Simulation summary

Pd$_2$In$_3$ in P-3m1, Ir$_\text{Pd}$, site fraction 1/12 | r²SCAN+SOC | electronic DOS in a window of about ±0.4 eV centered on the Fermi energy 0.303 states/eV per atom
Zr$_3$AuC in Cmcm, H$_\text{i}^{0}$, 30-atom simulation cell | DFT-PBEsol | electronic DOS in a window of about ±0.4 eV centered on the Fermi energy 0.635 states/eV per atom
TiTaSi in I4/mmm | DFT-PBEsol | electronic DOS in a window of about ±0.4 eV centered on the Fermi energy 0.587 states/eV per atom
Pt$_7$Ag$_5$ in Pmm2 | HISS | electronic DOS in a window of about ±0.4 eV centered on the Fermi energy 0.452 states/eV per atom
Zn2SnPbAs2Sb2 in C2 | r²SCAN+D3(BJ) | electronic DOS in a window of about ±0.4 eV centered on the Fermi energy 0.103 states/eV per atom
CrAu$_5$ in Cmmm, Co$_\text{Cr}$, site fraction 1/4 | DFT (r2SCAN) | electronic DOS in a window of about ±0.4 eV centered on the Fermi energy 0.348 states/eV per atom | spin polarization near E$_F$ 3.15 % | net magnetic moment of the simulation cell (spin only) 2.278 μB | maximum spin magnetic moment on a single atom 3.941 μB
hexagonal Mn$_3$Ge, Be$_\text{Ge}$, site fraction 1/6 | hybrid DFT (HSE06) | electronic DOS in a window of about ±0.4 eV centered on the Fermi energy 0.510 states/eV per atom | spin polarization near E$_F$ -50.93 % | net magnetic moment of the simulation cell (spin only) 69.64 μB | maximum spin magnetic moment on a single atom 3.977 μB
TiRuBi$_2$O$_8$ in Amm2 | DFT (LDA) | electronic DOS in a window of about ±0.4 eV centered on the Fermi energy 0.386 states/eV per atom
Zr$_6$C$_5$ in C2/m | HSE12s | electronic DOS in a window of about ±0.4 eV centered on the Fermi energy 0.216 states/eV per atom
NbMo$_2$Rh in Ama2 | r²SCAN+SOC | electronic DOS in a window of about ±0.4 eV centered on the Fermi energy 1.046 states/eV per atom
Ti$_7$As$_2$S$_2$ in Imm2 | DFT (r2SCAN) | electronic DOS in a window of about ±0.4 eV centered on the Fermi energy 0.619 states/eV per atom
Ti$_2$Ru$_3$IrAl$_2$ in P4/mmm, Ti$_\text{Ru}^{0}$ (next to 8 Ti), 32-atom simulation cell | optB86b-vdW | electronic DOS in a window of about ±0.4 eV centered on the Fermi energy 0.483 states/eV per atom
CaNi3Al2 in P6/mmm, Zr substituting for Ca, 1 in 6 | hybrid DFT (HSE06) | electronic DOS in a window of about ±0.4 eV centered on the Fermi energy 0.344 states/eV per atom
cobalt zinc tin oxide CoZnSnO₄ in Imma, no. 74, Sn_{Co}⁰, simulation box of 28 atoms | DFT-PBEsol (remark: doubtful: the moment doesn't fit the electron count, so bands are partly filled on this k-mesh) | electronic DOS in a window of about ±0.4 eV centered on the Fermi energy 0.354 states/eV per atom | spin polarization near E$_F$ -84.51 % | net magnetic moment of the simulation cell (spin only) 7.711 μB | maximum spin magnetic moment on a single atom 2.341 μB
HfZrMoRh in F-43m, v$_\text{Zr}^{0}$, 32-atom simulation cell | hybrid DFT (HSE06) | electronic DOS in a window of about ±0.4 eV centered on the Fermi energy 0.594 states/eV per atom
NiAs-type AlP in P6$_3$/mmc, Li$_\text{Al}$, site fraction 1/18 | DFT-PBEsol | electronic DOS in a window of about ±0.4 eV centered on the Fermi energy 0.298 states/eV per atom